- Ti/2H-WSe2 (adatom on a free-standing monolayer, εxx = εyy = +2%): rev-vdW-DF2 (remark: not checked against measurements) formation energy when neutral (from hcp Ti) 2.18 eV